First-principles data

Zn₂MgSe₃ (Cc) | r2SCANh | formation enthalpy: -1.09 eV per atom
Mg4ZrN4 (P-1) | r2SCAN+rVV10 | K0: 116 GPa